Computed values

r²SCAN gives MgMn4BeAs4 (space group P-4m2) a largest atomic moment of 3.93 μB, a magnetisation of 0.00 T and a lead of parallel spins over the best other order of -440 meV per magnetic atom.
r²SCAN gives cubic ZrMnCoRh (space group F4̄3m) a largest atomic moment of 3.88 μB, a magnetisation of 0.98 T, a size of the spin polarisation at Fermi level of 60 % and a lead of parallel spins over the best other order of 97 meV per magnetic atom.
r²SCAN gives Li2Ni3Te2O12 (space group R-3) a largest atomic moment of 1.64 μB, a magnetisation of 0.00 T and a lead of parallel spins over the best other order of -4 meV per magnetic atom.
r²SCAN predicts that orthorhombic VFeH (space group Pmma) has a largest atomic moment of 2.07 μB, a magnetisation of 0.00 T, a size of the spin polarisation at Fermi level of 0.0 % and a lead of parallel spins over the best other order of -49 meV per magnetic atom.
r²SCAN+U+rVV10 gives orthorhombic KMnO₂ (space group Pmmn) a largest atomic moment of 3.31 μB, a magnetisation of 0.00 T and a lead of parallel spins over the best other order of -56.6 meV per magnetic atom.
GGA-PBE gives orthorhombic VO₂ (vanadium dioxide) (space group Pnma) a largest atomic moment of 0.85 μB, a magnetisation of 0.43 T, a size of the spin polarisation at Fermi level of 99 % and a lead of parallel spins over the best other order of 7 meV per magnetic atom.
GGA-PBE predicts that K2AgMnCl6 (space group P21/c) has a largest atomic moment of 3.54 μB, a magnetisation of 0.17 T and a lead of parallel spins over the best other order of 6 meV per magnetic atom.
r²SCAN+rVV10 predicts that tetragonal AgVF₄ (space group I4₁md) has a largest atomic moment of 1.48 μB, a magnetisation of 0.00 T and a lead of parallel spins over the best other order of -8.5 meV per magnetic atom.
r²SCAN+U predicts that orthorhombic BeMn₂O₄ (space group Pnma) has a largest atomic moment of 3.49 μB, a magnetisation of 0.70 T and a lead of parallel spins over the best other order of -27.4 meV per magnetic atom.
r²SCAN+rVV10 gives monoclinic MnSnO₃(OH) (space group Cc) a largest atomic moment of 3.30 μB, a magnetisation of 0.68 T and a lead of parallel spins over the best other order of 1 meV per magnetic atom.
r²SCAN predicts that Fe2NiN (space group C2221) has a largest atomic moment of 2.61 μB, a magnetisation of 0.00 T, a size of the spin polarisation at Fermi level of 0.0 % and a lead of parallel spins over the best other order of -38 meV per magnetic atom.
r²SCAN+U gives cubic VMoF₆ (space group Fm3̄m) a largest atomic moment of 1.74 μB, a magnetisation of 0.09 T and a lead of parallel spins over the best other order of -39 meV per magnetic atom.
r²SCAN+U gives AgCrF3 (space group C2/c) a largest atomic moment of 3.06 μB, a magnetisation of 0.00 T and a lead of parallel spins over the best other order of -8.9 meV per magnetic atom.
r²SCAN+U predicts that Ba3Ni2NbO9 (space group Cm) (remark: the magnetic order is undecided) has a largest atomic moment of 0.99 μB, a magnetisation of 0.06 T and a lead of parallel spins over the best other order of 0.0 meV per magnetic atom.
r²SCAN gives trigonal UHf₂ZrN₄ (space group P3̄m1) a largest atomic moment of 1.67 μB, a magnetisation of 0.25 T, a size of the spin polarisation at Fermi level of 56 % and a lead of parallel spins over the best other order of 10 meV per magnetic atom.
r²SCAN gives KNbSn3 (space group Pm-3m) (remark: the magnetic order is undecided) a largest atomic moment of 0.18 μB, a magnetisation of 0.01 T, a size of the spin polarisation at Fermi level of 36 % and a lead of parallel spins over the best other order of 3.3 meV per magnetic atom.
r²SCAN gives CePt4Al4 (space group Cmme) a largest atomic moment of 0.95 μB, a magnetisation of 0.00 T, a size of the spin polarisation at Fermi level of 0.0 % and a lead of parallel spins over the best other order of -16 meV per magnetic atom.
r²SCAN predicts that tetragonal CuTiF₆ (copper(II) hexafluorotitanate) (space group P4/mmm) has a largest atomic moment of 0.76 μB, a magnetisation of 0.00 T, a size of the spin polarisation at Fermi level of 0.0 % and a lead of parallel spins over the best other order of -88 meV per magnetic atom.
r²SCAN+U gives monoclinic LiFeV₂O₇ (space group C2) a largest atomic moment of 3.98 μB, a magnetisation of 0.00 T and a lead of parallel spins over the best other order of -9.3 meV per magnetic atom.
r²SCAN predicts that tetragonal Hf₂FeIr₅B₂ (space group P4/mbm) has a largest atomic moment of 3.24 μB, a magnetisation of 0.33 T, a size of the spin polarisation at Fermi level of 57 % and a lead of parallel spins over the best other order of 28 meV per magnetic atom.
GGA-PBE predicts that cubic Ba₂VCl₆ (space group Fm3̄m) has a largest atomic moment of 2.31 μB, a magnetisation of 0.00 T and a lead of parallel spins over the best other order of -8 meV per magnetic atom.
r²SCAN+U predicts that orthorhombic Mn₂TaO₆ (space group Cmmm) has a largest atomic moment of 3.46 μB, a magnetisation of 0.86 T, a size of the spin polarisation at Fermi level of 100 % and a lead of parallel spins over the best other order of 10 meV per magnetic atom.
r²SCAN gives cubic Sc₆Ni₁₆Ge₇ (space group Fm3̄m) (remark: the magnetic order is undecided) a largest atomic moment of 0.04 μB, a magnetisation of 0.03 T, a size of the spin polarisation at Fermi level of 1 % and a lead of parallel spins over the best other order of 3 meV per magnetic atom.
r²SCAN+rVV10 gives orthorhombic Li₂MnSe₂ (space group Ibam) a largest atomic moment of 4.17 μB, a magnetisation of 0.00 T and a lead of parallel spins over the best other order of -188 meV per magnetic atom.
r²SCAN gives rhombohedral Tl₃CrMoCl₉ (space group R3m) a largest atomic moment of 2.62 μB, a magnetisation of 0.00 T and a lead of parallel spins over the best other order of -26 meV per magnetic atom.
r²SCAN+U gives monoclinic Li₅Mn₄O₁₀ (space group C2) (remark: the magnetic order is undecided) a largest atomic moment of 3.23 μB, a magnetisation of 0.07 T and a lead of parallel spins over the best other order of -2 meV per magnetic atom.
r²SCAN+rVV10 gives orthorhombic Rb₂Mn₃Te₄ (space group C222) a largest atomic moment of 4.31 μB, a magnetisation of 0.20 T and a lead of parallel spins over the best other order of -240.7 meV per magnetic atom.
r²SCAN+U predicts that monoclinic titanium monoxide (space group C2/m) has a largest atomic moment of 0.74 μB and a magnetisation of 0.00 T.
GGA-PBE gives tetragonal Li₂CrSb (space group I4/mmm) a largest atomic moment of 3.98 μB, a magnetisation of 0.00 T, a size of the spin polarisation at Fermi level of 0.0 % and a lead of parallel spins over the best other order of -11.6 meV per magnetic atom.
r²SCAN predicts that hexagonal V₂TeCl₂ (space group P6₃/mmc) has a largest atomic moment of 2.47 μB, a magnetisation of 0.00 T and a lead of parallel spins over the best other order of -52 meV per magnetic atom.
r²SCAN gives monoclinic LiTiVF₆ (space group C2/c) a largest atomic moment of 2.24 μB, a magnetisation of 0.00 T and a lead of parallel spins over the best other order of -1 meV per magnetic atom.
r²SCAN gives tetragonal Ba₂MnV₂O₇ (space group P4̄2₁m) (remark: the magnetic order is undecided) a largest atomic moment of 3.91 μB, a magnetisation of 0.00 T and a lead of parallel spins over the best other order of -13 meV per magnetic atom.